DFT results

compound; symmetry; system; method; IP [eV]
Ba2CaAg2S4; C2/m; (010) surface, 8.1 Å film; SOGGA; 3.93
tetragonal Ga2BAs3(100) slab; I-4m2, no. 119; 9.4 Å thick; r²SCAN+D3(BJ); 4.73